Computed values

With HSE06 hybrid DFT, we obtain for O on the N site (O_{N}) in h-boron nitride in P63/mmc (at the measured lattice, charge 0, spin 1/2, about Cs symmetry, nucleus: N with 3 B at 1.43 to 1.46 Å, 2.91 Å from the atom with the most spin, mean of 2 alike) a ¹⁴N HFC principal value A_ii (lowest in magnitude) of 0.51 MHz, a ¹⁴N HFC principal value A_ii (second largest in magnitude) of 0.72 MHz, an A(¹⁴N) principal value (largest in magnitude) of 1.00 MHz and a core-polarization contribution to the ¹⁴N isotropic hyperfine coupling constant of -0.02 MHz.
Calculations on a Zn atom (bonded to 5 O; 3.93 Å from the defect) at an O vacancy (charge 0; the missing O was bonded to 2 In and 2 Zn; nearest metals In at 1.6 Å, Zn at 1.8 Å, Zn at 2.1 Å, In at 2.3 Å and Ga at 3.7 Å) in amorphous indium gallium zinc oxide with an atomic ratio of In:Ga:Zn = 5:1:6 with HSE06 on r2SCAN geometries (remark: such values missed their lab check; a learned potential made the glass) yield a ⁶⁷Zn NMR quadrupolar coupling parameter C_Q of -25.7 MHz.
Calculations on the gas-phase reaction MnCp(CO)2(thf) → MnCp(CO)2 + THF (thf: tetrahydrofuran) with PBE0-D3(BJ) (remark: this method missed its lab check; a ground state's spin is unsure) yield a bond dissociation enthalpy at 298 K of 61.9 kJ/mol and a molar reaction entropy Δ_rS_m at 298 K and 1 bar of 196 J/(mol K).
With LAK + Landauer transport, we obtain for the (21-32) boundary between twin-related grains of close-packed hexagonal Ru (remark: the same calculation in r2SCAN missed its lab check) an AR of 0.754 fΩ m², a mean electron reflectivity of 54.7 % and a Landauer conductance per unit cross-sectional area of 0.7258 ×10¹⁵ S/m².
Calculations on Si(nPr)Cl3 adsorbed on Si(100)-(2×1), with one Cl on each dimer atom (0.85 intact molecules per nm²) with r2SCAN+rVV10 yield a shortest non-bonded adsorbate H to surface Cl distance of 2.81 Å.
With r2SCAN on r2SCAN+rVV10 geometries, we obtain for the reaction Si-O + H2 → Si-H + H-O of one molecule with one Si-O bond in vitreous HfSiO4 (a single typical 1.62 Å bond between the attacked Si (bound to 4 O) and the leaving O (bound to 2 Si, bond angle 133°)) (remark: barely checked against measurements; a learned potential made the glass; probably about 0.2 eV too low, to judge by coupled cluster on molecules; the search is unsure in glasses with a metal) a saddle-point energy (isolated molecule + pristine glass taken as zero) of 2.68 eV and an activation energy E_a from the lowest-energy pre-reaction state at the bond of 2.65 eV.
With DD-RSH-CAM, we obtain for Ta on the Ga site (Ta_{Ga}) in beta-gallium oxide in C2/m (at the 4i position with 6 O nearest neighbours at 2.00 Å on average) a r_min(Ta–O), charge state q = +2 of 1.91 Å, a Ta displacement from the ideal lattice site, charge state +2 of 0.04 Å, a r_min(Ta–O), charge state q = +1 of 1.97 Å and a Ta displacement from the ideal lattice site, charge state +1 of 0.02 Å.
With r2SCAN meta-GGA, we obtain for a Zn atom (neighbours O at 2.00, 2.01, 2.01 and 2.02 Å; nearest metal Zn at 3.09 Å; 4.97 Å from the defect) at an O vacancy (charge +1; the missing O was bonded to 1 Ga and 3 Zn; nearest metals Ga at 1.7 Å, Zn at 1.8 Å, Zn at 2.6 Å, Zn at 2.6 Å and Zn at 3.5 Å) in amorphous Ga-Zn-O with Ga:Zn = 1:2 (remark: not checked against measurements; a learned potential made the glass; the isotropic part lacks core polarization; this form is never the stable one in HSE06) a zinc-67 isotropic hyperfine constant of 12.5 MHz, a principal ⁶⁷Zn HFCC (smallest in magnitude) of 11.6 MHz, an intermediate-magnitude ⁶⁷Zn A-tensor principal component of 11.9 MHz and a principal ⁶⁷Zn HFCC (largest in magnitude) of 14.0 MHz.
Calculations on the gas-phase dissociation SnCl4(SMe2)⁻ → SnCl4⁻ + Me2S with ωB97M-V//ωB97X-D3(BJ) (remark: not checked against measurements) yield a 0 K dissociation energy of 0.34 eV.
With PBE0-D3(BJ)//ωB97X-D3(BJ), we obtain for the gas-phase dissociative ionization e⁻ + MoPhF5 → MoF5 + Ph⁺ + 2 e⁻ (remark: not checked against measurements) an E_th (thermochemical, 0 K) of 9.65 eV.
Calculations on rutile TiO2 with 2 Y for Ti and 1 W for Ti in 8 formula units (lowest arrangement found, stress-free, space group Imm2, the ideal rutile cell's axes a ≤ b) with DFT-LDA (remark: the same calculation in r2SCAN+rVV10 missed its lab check; the cell is polar, so this may be a frozen ferroelectric's response; undoped rutile TiO2 comes out much too soft) yield a wavenumber of the soft transverse optical phonon polarised along a of 162 cm-1, a soft-mode frequency ω_s in the b direction of 162 cm-1, a soft-mode wavenumber along c of 51 cm-1, a fraction of the a-axis ionic permittivity due to the soft mode of 0.29, a fraction of the b-axis ionic permittivity due to the soft mode of 0.29 and a fraction of the c-axis ionic permittivity due to the soft mode of 0.42.
Calculations on the gas-phase dissociative electron attachment e⁻ + Al(CH2Ph)Cl2 → Al(CH2Ph)Cl + Cl⁻ with PBE0-D3(BJ)//ωB97X-D3(BJ) (remark: not checked against measurements) yield an E_th (thermochemical, 0 K) of 1.41 eV.
Calculations on the reaction [C4H9O3P]H* + Ru(EtCp)(dmpd) → [C4H9O3P]Ru(EtCp)* + Hdmpd (Ru(EtCp)(dmpd) = (2,4-dimethylpentadienyl)(ethylcyclopentadienyl)ruthenium) at a full inhibitor layer of butylphosphonic acid (bound by BuPO3H2 + OH* → PC4H10O3* + H2O; 0.7 per nm²) on methylated amorphous SiO2 (a model of SiOCH), with 2.8 Si-CH3 and 1.4 OH per nm² (1.45 nm² cell) with r2SCAN+rVV10 (remark: not checked against measurements; one patch of a glass that a learned potential made; the slab may have a lower form) yield a reaction energy to the adsorbed products, relative to the separated reactants of -0.27 eV and an overall energy change of reaction from isolated reactants to isolated products of 0.74 eV.
Calculations on an In atom (bonded to 5 O; 3.95 Å from the defect) at an O vacancy holding one H (charge -1; as H on metal; the missing O was bonded to 2 In and 1 Ga; nearest metals In at 1.8 Å, Ga at 2.1 Å, In at 2.4 Å, In at 3.5 Å and Ga at 3.5 Å) in a-InGaZnO4 (cooling rate 270 K/ps) with LAK on r2SCAN geometries (remark: such values missed their lab check, which had only other elements; a learned potential made the glass; it may ionize in a larger cell; metals trap two of the electrons, and in HSE06 such forms are almost never as stable as charge +1) yield a ¹¹⁵In NQCC (C_Q) of 342 MHz.
With rev-vdW-DF2, we obtain for the bond scission of adsorbed CH2CHCCH2 that gives CH2CCHCH* and H* on rhodium (111) (remark: this method missed its lab check) an activation energy from the adsorbed reactant of 0.46 eV.
With RPBE//rev-vdW-DF2, we obtain for the reaction Zn(C2H5)2* + MoOF4* → Zn(C2H5)2F* + MoOF3* on Mo(110) (remark: this method puts whole depositions too far uphill; a bond is so stretched that an adsorbate may be little more than its pieces) a reaction energy at infinite separation of the adsorbed species of -0.41 eV.
With transition-state theory on CCSD(T)//PBE0-D3(BJ), we obtain for the gas-phase reaction MoI3 + SiH4 → MoHI2 + SiH3I (remark: not checked against measurements; the saddle lies below the separated products; oxidative addition wasn't searched) a lg(k′/s⁻¹) at 200 °C and 100 Pa coreactant partial pressure, pseudo-first-order of -2.9, a lg(k′/s⁻¹) at 300 °C and 100 Pa coreactant partial pressure, pseudo-first-order of -1.9 and a lg(k′/s⁻¹) at 400 °C and 100 Pa coreactant partial pressure, pseudo-first-order of -1.2.
With PBE0-D3(BJ), we obtain for the gas-phase reaction Se(OEt)2 → SeH(OEt) + MeCHO an absolute wavenumber of the transition state's imaginary normal mode of 419 cm-1, a C-H distance of the breaking bond at the TS of 1.310 Å, a Se-O distance of the breaking bond at the TS of 2.186 Å and a d_TS(Se-H), forming bond of 1.780 Å.
Calculations on the full 60° dislocation in gallium arsenide in F-43m (Burgers vector 1/2⟨110⟩, line along ⟨110⟩, glide plane (111), core structure: Ga core: glide set, with a 5/7 ring and a single period; As core: glide set, with a 5/7 ring and its core atoms paired along the line, dipole array with cores 20 Å apart) with r2SCAN meta-GGA (remark: not checked against measurements) yield a length of the most compressed Ga-As bond, As core of 2.38 Å, a d_max(Ga–As) at the As core of 2.66 Å, a d_min(As-As) at the As core of 2.46 Å and a largest As–As bond distance at the As core of 2.81 Å.
Calculations on the vacancy-mediated Al self-diffusion jump in platinum dialuminide in Fm-3m (jump vector (0, 0, 0.5) in fractional coordinates, jump length 2.95 Å) with DFT (PBEsol) (remark: not checked against measurements) yield an activation barrier for the jump of 0.97 eV.
Calculations on the homogeneous gas-phase silylation step RhCl3 + SiH4 → Rh(SiH3)Cl2 + HCl with PBE0-D3(BJ)//ωB97X-D3(BJ) (remark: not checked against measurements; DFT didn't confirm the whole path; a ground state's spin is unsure; part of the path wasn't followed, so the barrier may be higher) yield a transition-state enthalpy at 298 K (relative to the separated reactants, triplet path) of -60.4 kJ/mol.
With ωB97M-V//ωB97X-D3(BJ), we obtain for the removal of one bromine atom from an isolated MoClBr4 molecule to leave MoClBr3 (remark: not checked against measurements) a 0 K bond dissociation energy of 0.97 eV.
Calculations on the aqueous cleavage of the Si-N bond of SiF3-NHSiH3 (a cluster model of silicon nitride) by F⁻ with NH4⁺ (3 further explicit waters, etchant at 1 mol/L, its parts already together, associative path) with DLPNO-CCSD(T)/CBS//B3LYP-D4 plus ωB97M-V/SMD solvation (remark: this method missed its lab check; the change with temperature is unreliable; ωB97M-V's Si-N barriers are far below those from measured etch rates) yield a log₁₀(k_TST/s⁻¹) per bond (80 °C, [preassociated etchant] = 1 M) of 6.2.
With PBEsol on r2SCAN+rVV10 geometries, we obtain for a shorted capacitor of polar (Pca21) HfO2 (001) between Rh(111) electrodes (8 cation planes thick, fcc Rh strained to fit the film, abrupt single-domain model, polarization counted from cubic fluorite) (remark: the same calculation in HSE06 missed its lab check; the electrode is strained by up to 5.8%) a Φ_n (P pointing away from the interface) of 2.24 eV, an electron barrier height for polarization directed toward the interface of 2.62 eV, a hole barrier height for polarization directed away from the interface of 2.18 eV and a Φ_p (P pointing toward the interface) of 1.81 eV.